First-principles data

Si3Ge (P-4m2) with N on 0.521% of the Si sites (1.9×10²⁰ cm⁻³), ordered alloy, periodic array of neutral dopants, site beside 4 Si, at the undoped r2SCAN lattice, site symmetry m, no spin-orbit coupling by r2SCAN (remark: not checked against measurements) -> nitrogen character of the conduction band edge 0.0 %, CBM spin splitting (minority − majority) 0.003 eV